crystal, symmetry, method, remark, ω_max(Γ) [cm^-1]
NaNdO2, I41/amd, MACE-MPA-0 (machine-learned potential), not the ground state; without LO-TO splitting, 366